Simulation summary

According to DFT-LDA, polar orthorhombic (Pca21) ZrO2 with Ga on 6.25% of the cation sites and compensating vacancies on 1.56% of the O sites ((111) thin film under 0% epitaxial strain, equal biaxial, one Zr30Ga2O63 SQS supercell, single-domain, Cartesian 1 along the longest lattice vector of the polar cell, 3 along +P with fluorite as the zero of polarization) (remark: not checked against measurements) has a stress-form piezoelectric constant (e33) of -1.48 C/m2, a stress-form piezoelectric constant (e31) of -0.39 C/m2, a stress-form piezoelectric constant (e32) of -1.72 C/m2, a stress-form piezoelectric constant (e15) of -0.08 C/m2 and a stress-form piezoelectric constant (e24) of 1.08 C/m2.
According to r2SCAN meta-GGA, polar orthorhombic (Pca21) HfO2 with Y on 6.25% of the cation sites and Nb on 6.25% of the cation sites ((001) film at +2% biaxial strain, one quasi-random Hf28Y2Nb2O64 cell, single domain, axis 1 the long one and 3 along the polarization as counted from fluorite) (remark: not checked against measurements) has a stress-form piezoelectric constant (e33) of -2.26 C/m2, a stress-form piezoelectric constant (e31) of -4.07 C/m2, a stress-form piezoelectric constant (e32) of -2.21 C/m2, a stress-form piezoelectric constant (e15) of -0.77 C/m2 and a stress-form piezoelectric constant (e24) of 0.38 C/m2.
According to DFT (PBEsol), Ce-doped polar orthorhombic HfO2 (Pca2₁) with Ce on 6.25% of cation sites ((111) thin film under -1% epitaxial strain, equal biaxial, one Hf30Ce2O64 SQS supercell, single-domain, Cartesian 1 along the longest lattice vector of the polar cell, 3 along +P with fluorite as the zero of polarization) (remark: not checked against measurements) has a stress-form piezoelectric constant (e33) of -1.51 C/m2, a stress-form piezoelectric constant (e31) of -1.29 C/m2, a stress-form piezoelectric constant (e32) of -1.40 C/m2, a stress-form piezoelectric constant (e15) of -0.13 C/m2 and a stress-form piezoelectric constant (e24) of 0.71 C/m2.
At the DFT (PBEsol) level, wurtzite AlN co-doped with Mg (16.7% of cation sites) and Si (16.7% of cation sites) ((0001) film, +3% epitaxial strain, one Al32Mg8Si8N48 SQS supercell, single-domain state) (remark: not checked against measurements) shows a stress-form piezoelectric constant (e33) of 2.20 C/m2, a stress-form piezoelectric constant (e31) of -0.45 C/m2, a stress-form piezoelectric constant (e15) of -0.13 C/m2 and an e31,f of -1.39 C/m2.
At the r²SCAN+rVV10 level, wurtzite ZnO doped with 66.7% Mg on the cation sites ((0001) film, -3% epitaxial strain, one Mg32Zn16O48 SQS supercell, single-domain state) (remark: not checked against measurements) shows a stress-form piezoelectric constant (e33) of 1.15 C/m2, a stress-form piezoelectric constant (e31) of -0.74 C/m2, a stress-form piezoelectric constant (e15) of -0.60 C/m2 and an e31,f of -1.25 C/m2.
At the r2SCAN meta-GGA level, wurtzite GaN doped with 8.33% La on the cation sites ((0001) film, -3% epitaxial strain, one Ga44La4N48 SQS supercell, single-domain state) (remark: not checked against measurements) shows a stress-form piezoelectric constant (e33) of 0.46 C/m2, a stress-form piezoelectric constant (e31) of -0.71 C/m2, a stress-form piezoelectric constant (e15) of -0.54 C/m2 and an e31,f of -0.85 C/m2.
At the DFT-LDA level, polar orthorhombic (Pca21) Hf0.5Zr0.5O2 with Mg on 3.12% of the cation sites and compensating vacancies on 1.56% of the O sites ((001) thin film under -3% epitaxial strain, equal biaxial, one Zr16Hf15MgO63 SQS supercell, single-domain, Cartesian 1 along the longest lattice vector of the polar cell, 3 along +P with fluorite as the zero of polarization) (remark: not checked against measurements; functionals disagree widely) shows a stress-form piezoelectric constant (e33) of -0.40 C/m2.
According to DFT (PBEsol), wurtzite AlN co-doped with Mg (8.33% of cation sites) and Zr (8.33% of cation sites) (σ = 0, monodomain, single SQS configuration, Al40Mg4Zr4N48) (remark: not checked against measurements) has a stress-form piezoelectric constant (e33) of 2.01 C/m2, a stress-form piezoelectric constant (e31) of -0.70 C/m2, a stress-form piezoelectric constant (e15) of -0.35 C/m2 and an e31,f of -1.54 C/m2.
At the r²SCAN+rVV10 level, wurtzite GaN with Li on 8.33% of the cation sites and Hf on 16.7% of the cation sites (stress-free, one quasi-random Ga36Hf8Li4N48 cell, single domain) (remark: not checked against measurements) shows a stress-form piezoelectric constant (e33) of 1.59 C/m2, a stress-form piezoelectric constant (e31) of -0.43 C/m2, a stress-form piezoelectric constant (e15) of -0.29 C/m2 and an e31,f of -1.09 C/m2.
At the r2SCAN meta-GGA level, polar orthorhombic (Pca21) Hf0.5Zr0.5O2 with Zn on 3.12% of the cation sites and compensating vacancies on 1.56% of the O sites ((001) film at +2% biaxial strain, one quasi-random Zr16Hf15ZnO63 cell, single domain, axis 1 the long one and 3 along the polarization as counted from fluorite) (remark: not checked against measurements) shows a stress-form piezoelectric constant (e33) of -1.93 C/m2, a stress-form piezoelectric constant (e31) of -3.33 C/m2, a stress-form piezoelectric constant (e32) of -2.04 C/m2, a stress-form piezoelectric constant (e15) of -0.60 C/m2 and a stress-form piezoelectric constant (e24) of 0.44 C/m2.
According to r2SCAN meta-GGA, polar orthorhombic (Pca21) ZrO2 with Sr on 3.12% of the cation sites and compensating vacancies on 1.56% of the O sites ((001) thin film under +2% epitaxial strain, equal biaxial, one Zr31SrO63 SQS supercell, single-domain, Cartesian 1 along the longest lattice vector of the polar cell, 3 along +P with fluorite as the zero of polarization) (remark: not checked against measurements) has a stress-form piezoelectric constant (e33) of -2.08 C/m2, a stress-form piezoelectric constant (e31) of -3.36 C/m2, a stress-form piezoelectric constant (e32) of -2.39 C/m2, a stress-form piezoelectric constant (e15) of -0.66 C/m2 and a stress-form piezoelectric constant (e24) of 0.45 C/m2.
According to r2SCAN meta-GGA, polar orthorhombic Hf0.5Zr0.5O2 (space group Pca2_1) with 3.12% of the cations replaced by Ta and 1.56% of the anions replaced by N (0 GPa, Zr16Hf15TaO63N quasirandom supercell, single configuration, single domain, 1-axis on the long axis, 3-axis on the polarization vector as defined from cubic fluorite) (remark: not checked against measurements) has a stress-form piezoelectric constant (e33) of -1.36 C/m2, a stress-form piezoelectric constant (e31) of -2.04 C/m2, a stress-form piezoelectric constant (e32) of -1.72 C/m2, a stress-form piezoelectric constant (e15) of -0.34 C/m2 and a stress-form piezoelectric constant (e24) of 0.71 C/m2.
According to HSE06 hybrid DFT, polar orthorhombic Hf0.5Zr0.5O2 (space group Pca2_1) with 3.12% of the cations replaced by Mg and 3.12% by W (0 GPa, Hf15Zr15MgWO64 quasirandom supercell, single configuration, single domain, 1-axis on the long axis, 3-axis on the polarization vector as defined from cubic fluorite) (remark: not checked against measurements) has a stress-form piezoelectric constant (e33) of -1.53 C/m2, a stress-form piezoelectric constant (e31) of -2.60 C/m2, a stress-form piezoelectric constant (e32) of -1.73 C/m2, a stress-form piezoelectric constant (e15) of -0.43 C/m2 and a stress-form piezoelectric constant (e24) of 0.55 C/m2.
According to r²SCAN+rVV10, Hf,C-codoped wurtzite Al0.75Sc0.25N with 8.33% of the cation sites occupied by Hf and 8.33% of the anion sites by C (σ = 0, monodomain, single SQS configuration, Al32Sc12Hf4C4N44) (remark: not checked against measurements) has a stress-form piezoelectric constant (e33) of 2.57 C/m2, a stress-form piezoelectric constant (e31) of -0.76 C/m2, a stress-form piezoelectric constant (e15) of -0.22 C/m2 and an e31,f of -2.23 C/m2.
According to DFT (PBEsol), polar orthorhombic (Pca21) ZrO2 with Y on 6.25% of the cation sites and Nb on 6.25% of the cation sites ((001) film at +2% biaxial strain, one quasi-random Zr28Y2Nb2O64 cell, single domain, axis 1 the long one and 3 along the polarization as counted from fluorite) (remark: not checked against measurements) has a stress-form piezoelectric constant (e33) of -2.31 C/m2, a stress-form piezoelectric constant (e31) of -3.25 C/m2, a stress-form piezoelectric constant (e32) of -2.28 C/m2, a stress-form piezoelectric constant (e15) of -0.61 C/m2 and a stress-form piezoelectric constant (e24) of 0.64 C/m2.
At the r²SCAN+rVV10 level, wurtzite-structure AlN with an overall cation-site Sc fraction of 50% and the dopants filling adjacent cation layers along c in turn (relaxed lattice, Al24Sc24N48 simulation cell, single ferroelectric domain) shows a stress-form piezoelectric constant (e33) of 1.73 C/m2, a stress-form piezoelectric constant (e31) of -0.54 C/m2, a stress-form piezoelectric constant (e15) of -0.33 C/m2 and an e31,f of -1.55 C/m2.
At the r2SCAN meta-GGA level, polar orthorhombic (Pca21) HfO2 with Cd on 6.25% of the cation sites and compensating vacancies on 3.12% of the O sites (stress-free, one quasi-random Hf30Cd2O62 cell, single domain, axis 1 the long one and 3 along the polarization as counted from fluorite) (remark: not checked against measurements) shows a stress-form piezoelectric constant (e33) of -1.00 C/m2, a stress-form piezoelectric constant (e31) of -1.42 C/m2, a stress-form piezoelectric constant (e32) of -1.35 C/m2, a stress-form piezoelectric constant (e15) of -0.20 C/m2 and a stress-form piezoelectric constant (e24) of 0.50 C/m2.
According to r²SCAN+rVV10, wurtzite AlN with Sc on 25% of the cation sites (stress-free, one quasi-random Al36Sc12N48 cell, single domain) has a stress-form piezoelectric constant (e33) of 2.25 C/m2, a stress-form piezoelectric constant (e31) of -0.72 C/m2, a stress-form piezoelectric constant (e15) of -0.26 C/m2 and an e31,f of -1.90 C/m2.
According to DFT (PBEsol), wurtzite ZnO doped with 8.33% Sr on the cation sites (σ = 0, monodomain, single SQS configuration, Zn44Sr4O48) (remark: not checked against measurements) has a stress-form piezoelectric constant (e33) of 1.29 C/m2, a stress-form piezoelectric constant (e31) of -0.61 C/m2, a stress-form piezoelectric constant (e15) of -0.47 C/m2 and an e31,f of -1.32 C/m2.
At the HSE06 hybrid DFT level, polar orthorhombic (Pca21) Hf0.5Zr0.5O2 with Cr on 12.5% of the cation sites and compensating vacancies on 3.12% of the O sites (0 GPa, Hf14Zr14Cr4O62 quasirandom supercell, single configuration, single domain, 1-axis on the long axis, 3-axis on the polarization vector as defined from cubic fluorite) (remark: not checked against measurements) shows a stress-form piezoelectric constant (e33) of -2.07 C/m2, a stress-form piezoelectric constant (e31) of -1.78 C/m2, a stress-form piezoelectric constant (e32) of -1.45 C/m2, a stress-form piezoelectric constant (e15) of -0.27 C/m2 and a stress-form piezoelectric constant (e24) of 0.38 C/m2.
At the r²SCAN+rVV10 level, La,Al-codoped polar orthorhombic (Pca2_1) ZrO2 with La on 3.12% and Al on 3.12% of the cation sites and compensating vacancies on 1.56% of the O sites (0 GPa, Zr30LaAlO63 quasirandom supercell, single configuration, single domain, 1-axis on the long axis, 3-axis on the polarization vector as defined from cubic fluorite) (remark: not checked against measurements) shows a stress-form piezoelectric constant (e33) of -1.81 C/m2, a stress-form piezoelectric constant (e31) of -1.45 C/m2, a stress-form piezoelectric constant (e32) of -2.02 C/m2, a stress-form piezoelectric constant (e15) of -0.20 C/m2 and a stress-form piezoelectric constant (e24) of 0.59 C/m2.
At the r2SCAN meta-GGA level, wurtzite Al0.67Sc0.33N with Y on 8.33% of the cation sites ((0001) film at +1% biaxial strain, one quasi-random Al28Sc16Y4N48 cell, single domain) (remark: not checked against measurements) shows a stress-form piezoelectric constant (e33) of 2.84 C/m2, a stress-form piezoelectric constant (e31) of -0.71 C/m2, a stress-form piezoelectric constant (e15) of -0.19 C/m2 and an e31,f of -2.76 C/m2.
According to r2SCAN meta-GGA, Ge-doped polar orthorhombic ZrO2 (Pca2₁) with Ge on 6.25% of cation sites ((111) thin film under -1% epitaxial strain, equal biaxial, one Zr30Ge2O64 SQS supercell, single-domain, Cartesian 1 along the longest lattice vector of the polar cell, 3 along +P with fluorite as the zero of polarization) (remark: not checked against measurements) has a stress-form piezoelectric constant (e33) of -2.01 C/m2, a stress-form piezoelectric constant (e31) of -2.29 C/m2, a stress-form piezoelectric constant (e32) of -2.26 C/m2, a stress-form piezoelectric constant (e15) of -0.39 C/m2 and a stress-form piezoelectric constant (e24) of 1.01 C/m2.
According to r2SCAN meta-GGA, Ce-doped polar orthorhombic Hf0.5Zr0.5O2 (Pca2₁) with Ce on 6.25% of cation sites ((111) thin film under -3% epitaxial strain, equal biaxial, one Hf15Zr15Ce2O64 SQS supercell, single-domain, Cartesian 1 along the longest lattice vector of the polar cell, 3 along +P with fluorite as the zero of polarization) (remark: not checked against measurements) has a stress-form piezoelectric constant (e33) of -2.12 C/m2, a stress-form piezoelectric constant (e31) of -1.31 C/m2, a stress-form piezoelectric constant (e32) of -1.88 C/m2, a stress-form piezoelectric constant (e15) of -0.11 C/m2 and a stress-form piezoelectric constant (e24) of 0.84 C/m2.
According to r²SCAN+rVV10, wurtzite AlN doped with 8.33% Gd on the cation sites ((0001) film, -1% epitaxial strain, one Al44Gd4N48 SQS supercell, single-domain state) (remark: not checked against measurements) has a stress-form piezoelectric constant (e33) of 1.42 C/m2, a stress-form piezoelectric constant (e31) of -0.68 C/m2, a stress-form piezoelectric constant (e15) of -0.42 C/m2 and an e31,f of -1.15 C/m2.
At the DFT (PBEsol) level, polar orthorhombic (Pca21) ZrO2 with Sb on 12.5% of the cation sites and compensating vacancies on 3.12% of the O sites (0 GPa, Zr28Sb4O62 quasirandom supercell, single configuration, single domain, 1-axis on the long axis, 3-axis on the polarization vector as defined from cubic fluorite) (remark: not checked against measurements; functionals disagree widely) shows a stress-form piezoelectric constant (e33) of -1.92 C/m2.
At the DFT (PBEsol) level, polar orthorhombic (Pca21) HfO2 with Ca on 6.25% of the cation sites and compensating vacancies on 3.12% of the O sites ((111) thin film under -2% epitaxial strain, equal biaxial, one Hf30Ca2O62 SQS supercell, single-domain, Cartesian 1 along the longest lattice vector of the polar cell, 3 along +P with fluorite as the zero of polarization) (remark: not checked against measurements) shows a stress-form piezoelectric constant (e33) of -1.50 C/m2, a stress-form piezoelectric constant (e31) of -0.83 C/m2, a stress-form piezoelectric constant (e32) of -1.52 C/m2, a stress-form piezoelectric constant (e15) of -0.15 C/m2 and a stress-form piezoelectric constant (e24) of 0.59 C/m2.
At the r²SCAN+rVV10 level, Hf-doped wurtzite AlN with Hf on 12.5% of cation sites and charge-compensating vacancies on 4.17% of cation sites (σ = 0, monodomain, single SQS configuration, Al40Hf6N48) (remark: not checked against measurements) shows a stress-form piezoelectric constant (e33) of 2.42 C/m2, a stress-form piezoelectric constant (e31) of -0.59 C/m2, a stress-form piezoelectric constant (e15) of -0.25 C/m2 and an e31,f of -1.65 C/m2.
According to DFT-LDA, wurtzite GaN doped with 8.33% Sc on the cation sites (σ = 0, monodomain, single SQS configuration, Ga44Sc4N48) (remark: not checked against measurements) has a stress-form piezoelectric constant (e33) of 1.02 C/m2, a stress-form piezoelectric constant (e31) of -0.49 C/m2, a stress-form piezoelectric constant (e15) of -0.31 C/m2 and an e31,f of -0.81 C/m2.
At the r2SCAN meta-GGA level, wurtzite ZnO co-doped with Li (25% of cation sites) and Al (25% of cation sites) (σ = 0, monodomain, single SQS configuration, Zn24Li12Al12O48) (remark: not checked against measurements) shows a stress-form piezoelectric constant (e33) of 1.27 C/m2, a stress-form piezoelectric constant (e31) of -0.49 C/m2, a stress-form piezoelectric constant (e15) of -0.47 C/m2 and an e31,f of -1.04 C/m2.
According to r²SCAN+rVV10, Te-doped polar orthorhombic ZrO2 (Pca2₁) with Te on 3.12% of cation sites (0 GPa, Zr31TeO64 quasirandom supercell, single configuration, single domain, 1-axis on the long axis, 3-axis on the polarization vector as defined from cubic fluorite) (remark: not checked against measurements) has a stress-form piezoelectric constant (e33) of -1.42 C/m2, a stress-form piezoelectric constant (e31) of -1.63 C/m2, a stress-form piezoelectric constant (e32) of -1.71 C/m2, a stress-form piezoelectric constant (e15) of -0.25 C/m2 and a stress-form piezoelectric constant (e24) of 0.72 C/m2.
According to r²SCAN+rVV10, Ca,O-codoped wurtzite Al0.67Sc0.33N with 4.17% of the cation sites occupied by Ca and 4.17% of the anion sites by O (σ = 0, monodomain, single SQS configuration, Al30Sc16Ca2N46O2) (remark: not checked against measurements) has a stress-form piezoelectric constant (e33) of 2.89 C/m2, a stress-form piezoelectric constant (e31) of -0.80 C/m2, a stress-form piezoelectric constant (e15) of -0.24 C/m2 and an e31,f of -2.89 C/m2.